Relaxed structures from a DFT study of CHCHCHCC adsorbed on Al-terminated Ni2Al3(10-11)

They can include metastable forms and reference structures, such as a clean host or a free molecule. Learned potentials proposed many of the starting structures, and made any amorphous part.

A slab (Al60C5H3Ni30), relaxed in rev-vdW-DF2 with the first 50 atoms held:
98
Lattice="11.7163 0 0 -5.5533 10.3166 0 0 0 25" pbc="T T F"
Al 5.361 1.13 6
Al 1.908 3.193 6
Al -1.546 5.256 6
Al 6.716 7.32 6
Al 3.262 9.383 6
Al 2.685 0.572 6.107
Al 8.154 1.882 6.054
Al -0.769 2.635 6.107
Al 4.7 3.946 6.054
Al 7.493 4.698 6.107
Al 1.246 6.009 6.054
Al 4.039 6.762 6.107
Al -2.208 8.072 6.054
Al 0.585 8.825 6.107
Al 6.055 10.136 6.054
Ni 9.837 0.777 7.418
Ni 6.383 2.841 7.418
Ni 2.929 4.904 7.418
Ni -0.524 6.967 7.418
Ni -3.978 9.031 7.418
Ni 7.162 0.221 7.528
Ni 3.708 2.284 7.528
Ni 0.254 4.348 7.528
Ni -3.2 6.411 7.528
Ni 5.063 8.474 7.528
Al 2.598 0.427 8.839
Al -0.856 2.49 8.839
Al 7.407 4.553 8.839
Al 3.953 6.617 8.839
Al 0.499 8.68 8.839
Al 5.391 1.179 8.892
Al 8.184 1.932 8.946
Al 1.937 3.243 8.892
Al 4.73 3.995 8.946
Al -1.517 5.306 8.892
Al 1.276 6.059 8.946
Al 6.746 7.369 8.892
Al -2.178 8.122 8.946
Al 3.292 9.433 8.892
Al 6.085 10.185 8.946
Ni 7.074 0.074 10.257
Ni 3.62 2.138 10.257
Ni 0.166 4.201 10.257
Ni -3.287 6.264 10.257
Ni 4.975 8.328 10.257
Ni 0.945 1.582 10.366
Ni 9.207 3.645 10.366
Ni 5.753 5.708 10.366
Ni 2.299 7.771 10.366
Ni -1.155 9.835 10.366
Al 4.654 3.866 11.631
Al 1.211 5.923 11.647
Al 5.994 10.067 11.639
Al 2.599 0.44 11.699
Al 5.399 1.229 11.726
Al 8.084 1.784 11.669
Al -0.832 2.519 11.725
Al 3.975 6.622 11.696
Al -2.264 7.976 11.654
Al 0.518 8.706 11.713
Al 1.965 3.274 11.819
Al 7.424 4.608 11.754
Al -1.475 5.337 11.786
Al 6.75 7.421 11.769
Al 3.32 9.47 11.769
Ni 9.101 3.481 13.085
Ni -1.26 9.674 13.14
Ni 0.822 1.382 13.227
Ni 6.405 2.898 13.173
Ni 3.017 5.006 13.223
Ni -0.487 7.067 13.24
Ni 2.212 7.614 13.199
Ni 9.85 0.867 13.284
Ni 5.676 5.487 13.259
Ni -3.926 9.103 13.265
Al 2.737 0.64 14.446
Al 5.404 1.091 14.399
Al 4.518 3.658 14.403
Al 1.143 5.834 14.416
Al 4.159 6.909 14.417
Al 6.902 7.157 14.449
Al 5.831 9.736 14.377
Al -0.79 2.625 14.496
Al -1.702 5.342 14.508
Al -2.271 7.94 14.494
Al 0.568 8.842 14.497
Al 3.145 9.46 14.484
Al 8.041 1.824 14.598
Al 1.894 3.185 14.579
Al 7.477 4.482 14.708
C 0.443 4.275 15.418
C -0.86 4.208 15.939
C 7.817 3.236 16.285
C -1.364 3.072 16.657
H 6.904 2.892 16.799
C 8.98 2.783 16.929
H -0.627 2.497 17.237
H 8.839 2.033 17.721

A slab (Al60C5H3Ni30), relaxed in rev-vdW-DF2 with the first 50 atoms held:
98
Lattice="11.7163 0 0 -5.5533 10.3166 0 0 0 25" pbc="T T F"
Al 5.361 1.13 6
Al 1.908 3.193 6
Al -1.546 5.256 6
Al 6.716 7.32 6
Al 3.262 9.383 6
Al 2.685 0.572 6.107
Al 8.154 1.882 6.054
Al -0.769 2.635 6.107
Al 4.7 3.946 6.054
Al 7.493 4.698 6.107
Al 1.246 6.009 6.054
Al 4.039 6.762 6.107
Al -2.208 8.072 6.054
Al 0.585 8.825 6.107
Al 6.055 10.136 6.054
Ni 9.837 0.777 7.418
Ni 6.383 2.841 7.418
Ni 2.929 4.904 7.418
Ni -0.524 6.967 7.418
Ni -3.978 9.031 7.418
Ni 7.162 0.221 7.528
Ni 3.708 2.284 7.528
Ni 0.254 4.348 7.528
Ni -3.2 6.411 7.528
Ni 5.063 8.474 7.528
Al 2.598 0.427 8.839
Al -0.856 2.49 8.839
Al 7.407 4.553 8.839
Al 3.953 6.617 8.839
Al 0.499 8.68 8.839
Al 5.391 1.179 8.892
Al 8.184 1.932 8.946
Al 1.937 3.243 8.892
Al 4.73 3.995 8.946
Al -1.517 5.306 8.892
Al 1.276 6.059 8.946
Al 6.746 7.369 8.892
Al -2.178 8.122 8.946
Al 3.292 9.433 8.892
Al 6.085 10.185 8.946
Ni 7.074 0.074 10.257
Ni 3.62 2.138 10.257
Ni 0.166 4.201 10.257
Ni -3.287 6.264 10.257
Ni 4.975 8.328 10.257
Ni 0.945 1.582 10.366
Ni 9.207 3.645 10.366
Ni 5.753 5.708 10.366
Ni 2.299 7.771 10.366
Ni -1.155 9.835 10.366
Al 4.673 3.858 11.641
Al 6.004 10.072 11.63
Al 2.599 0.449 11.697
Al 8.098 1.77 11.701
Al -0.822 2.521 11.73
Al -1.485 5.366 11.733
Al 1.195 5.922 11.655
Al 3.958 6.619 11.699
Al -2.275 7.989 11.693
Al 0.523 8.712 11.726
Al 3.334 9.463 11.735
Al 5.408 1.222 11.765
Al 1.977 3.274 11.779
Al 7.431 4.612 11.758
Al 6.757 7.439 11.755
Ni 9.124 3.497 13.087
Ni 9.88 0.845 13.186
Ni 0.808 1.403 13.24
Ni 5.628 5.501 13.228
Ni -0.493 7.067 13.243
Ni 2.203 7.588 13.187
Ni -3.913 9.159 13.231
Ni -1.237 9.679 13.201
Ni 6.471 2.861 13.288
Ni 2.965 4.996 13.278
Al 2.776 0.73 14.426
Al 4.477 3.557 14.372
Al -1.654 5.31 14.409
Al 4.131 6.906 14.427
Al 6.831 7.266 14.421
Al 3.152 9.472 14.403
Al 5.862 9.799 14.382
Al 5.551 1.03 14.474
Al 1.764 3.235 14.475
Al 1.056 5.793 14.452
Al 0.602 8.778 14.534
Al -0.874 2.605 14.604
Al 7.381 4.565 14.586
Al -2.263 8.03 14.614
Al 8.256 1.865 14.758
C -3.275 6.571 15.447
C 8.528 5.281 16.015
C 9.516 2.291 16.314
H 9.861 1.357 16.792
C -2.197 4.782 16.896
C 9.834 3.422 17.104
H -1.662 5.517 17.513
H -1.195 3.249 17.944

A slab (Al60C5H3Ni30), relaxed in rev-vdW-DF2 with the first 50 atoms held:
98
Lattice="11.7163 0 0 -5.5533 10.3166 0 0 0 25" pbc="T T F"
Al 5.361 1.13 6
Al 1.908 3.193 6
Al -1.546 5.256 6
Al 6.716 7.32 6
Al 3.262 9.383 6
Al 2.685 0.572 6.107
Al 8.154 1.882 6.054
Al -0.769 2.635 6.107
Al 4.7 3.946 6.054
Al 7.493 4.698 6.107
Al 1.246 6.009 6.054
Al 4.039 6.762 6.107
Al -2.208 8.072 6.054
Al 0.585 8.825 6.107
Al 6.055 10.136 6.054
Ni 9.837 0.777 7.418
Ni 6.383 2.841 7.418
Ni 2.929 4.904 7.418
Ni -0.524 6.967 7.418
Ni -3.978 9.031 7.418
Ni 7.162 0.221 7.528
Ni 3.708 2.284 7.528
Ni 0.254 4.348 7.528
Ni -3.2 6.411 7.528
Ni 5.063 8.474 7.528
Al 2.598 0.427 8.839
Al -0.856 2.49 8.839
Al 7.407 4.553 8.839
Al 3.953 6.617 8.839
Al 0.499 8.68 8.839
Al 5.391 1.179 8.892
Al 8.184 1.932 8.946
Al 1.937 3.243 8.892
Al 4.73 3.995 8.946
Al -1.517 5.306 8.892
Al 1.276 6.059 8.946
Al 6.746 7.369 8.892
Al -2.178 8.122 8.946
Al 3.292 9.433 8.892
Al 6.085 10.185 8.946
Ni 7.074 0.074 10.257
Ni 3.62 2.138 10.257
Ni 0.166 4.201 10.257
Ni -3.287 6.264 10.257
Ni 4.975 8.328 10.257
Ni 0.945 1.582 10.366
Ni 9.207 3.645 10.366
Ni 5.753 5.708 10.366
Ni 2.299 7.771 10.366
Ni -1.155 9.835 10.366
Al 4.635 3.869 11.641
Al 1.184 5.928 11.645
Al 6.001 10.053 11.626
Al 2.6 0.435 11.683
Al 5.409 1.242 11.743
Al 8.116 1.789 11.663
Al 7.428 4.58 11.733
Al -1.474 5.365 11.724
Al 3.954 6.612 11.705
Al -2.274 7.976 11.661
Al 0.536 8.736 11.73
Al -0.82 2.542 11.761
Al 1.946 3.263 11.844
Al 6.755 7.404 11.773
Al 3.325 9.464 11.765
Ni -0.513 7.085 13.121
Ni -1.248 9.685 13.109
Ni 0.824 1.37 13.163
Ni 9.132 3.458 13.238
Ni 5.64 5.5 13.21
Ni 2.204 7.61 13.166
Ni 9.879 0.837 13.276
Ni 6.433 2.914 13.259
Ni 2.963 4.97 13.321
Ni -3.917 9.096 13.269
Al 2.757 0.671 14.395
Al 5.434 1.03 14.424
Al 4.503 3.6 14.419
Al -1.648 5.319 14.389
Al 1.124 5.851 14.406
Al 4.129 6.901 14.425
Al 5.847 9.745 14.382
Al 8.028 1.689 14.488
Al 7.484 4.675 14.541
Al 6.854 7.217 14.468
Al 3.121 9.403 14.458
Al -0.789 2.549 14.613
Al -2.272 8.057 14.618
Al 0.496 8.726 14.611
Al 1.848 3.15 14.659
C -0.658 7.135 15.316
C -0.291 5.812 15.821
C 0.409 2.963 16.186
H 0.675 1.966 16.589
C -0.152 5.239 17.111
C 0.191 3.907 17.254
H -0.299 5.857 18.005
H 0.318 3.537 18.277

A slab (Al60C5H3Ni30), relaxed in rev-vdW-DF2 with the first 50 atoms held:
98
Lattice="11.7163 0 0 -5.5533 10.3166 0 0 0 25" pbc="T T F"
Al 5.361 1.13 6
Al 1.908 3.193 6
Al -1.546 5.256 6
Al 6.716 7.32 6
Al 3.262 9.383 6
Al 2.685 0.572 6.107
Al 8.154 1.882 6.054
Al -0.769 2.635 6.107
Al 4.7 3.946 6.054
Al 7.493 4.698 6.107
Al 1.246 6.009 6.054
Al 4.039 6.762 6.107
Al -2.208 8.072 6.054
Al 0.585 8.825 6.107
Al 6.055 10.136 6.054
Ni 9.837 0.777 7.418
Ni 6.383 2.841 7.418
Ni 2.929 4.904 7.418
Ni -0.524 6.967 7.418
Ni -3.978 9.031 7.418
Ni 7.162 0.221 7.528
Ni 3.708 2.284 7.528
Ni 0.254 4.348 7.528
Ni -3.2 6.411 7.528
Ni 5.063 8.474 7.528
Al 2.598 0.427 8.839
Al -0.856 2.49 8.839
Al 7.407 4.553 8.839
Al 3.953 6.617 8.839
Al 0.499 8.68 8.839
Al 5.391 1.179 8.892
Al 8.184 1.932 8.946
Al 1.937 3.243 8.892
Al 4.73 3.995 8.946
Al -1.517 5.306 8.892
Al 1.276 6.059 8.946
Al 6.746 7.369 8.892
Al -2.178 8.122 8.946
Al 3.292 9.433 8.892
Al 6.085 10.185 8.946
Ni 7.074 0.074 10.257
Ni 3.62 2.138 10.257
Ni 0.166 4.201 10.257
Ni -3.287 6.264 10.257
Ni 4.975 8.328 10.257
Ni 0.945 1.582 10.366
Ni 9.207 3.645 10.366
Ni 5.753 5.708 10.366
Ni 2.299 7.771 10.366
Ni -1.155 9.835 10.366
Al 8.119 1.778 11.642
Al 4.649 3.858 11.624
Al 1.19 5.929 11.647
Al 6.789 7.475 11.65
Al 2.602 0.436 11.662
Al -0.843 2.5 11.713
Al 3.979 6.663 11.746
Al -2.254 7.966 11.682
Al 0.511 8.698 11.713
Al 5.986 10.055 11.682
Al 5.412 1.214 11.757
Al 1.967 3.281 11.774
Al 7.436 4.607 11.754
Al -1.483 5.335 11.787
Al 3.308 9.457 11.83
Ni 9.1 3.456 13.146
Ni -3.909 9.133 13.14
Ni 0.843 1.43 13.19
Ni 6.438 2.874 13.243
Ni 5.607 5.475 13.17
Ni 2.2 7.588 13.164
Ni -1.246 9.669 13.18
Ni 9.958 0.805 13.317
Ni 2.957 5.003 13.288
Ni -0.53 7.087 13.285
Al 6.898 7.131 14.225
Al 2.764 0.713 14.387
Al 8.081 1.635 14.427
Al 4.501 3.607 14.389
Al 1.054 5.82 14.431
Al 5.435 1.06 14.466
Al -0.792 2.708 14.484
Al 1.825 3.231 14.481
Al -1.652 5.314 14.493
Al 0.639 8.825 14.478
Al 7.423 4.55 14.59
Al 4.092 6.74 14.579
Al 3.277 9.358 14.575
Al 6.131 9.971 14.644
Al -2.315 8.079 14.666
C 8.463 6.003 15.443
C 4.354 8.261 15.88
C -3.65 7.295 15.953
C 6.711 7.532 16.325
C 5.789 8.741 16.252
H 6.217 6.638 16.754
H 3.708 8.076 16.763
H 5.769 9.319 17.195
